First-principles data

compound  space group  system  theory  formation energy [eV]
BaPdP  P2_13, cubic  neutral vacancy on the barium sublattice (VBa), vs. pure elements, 24 atoms/cell  PBEsol  3.12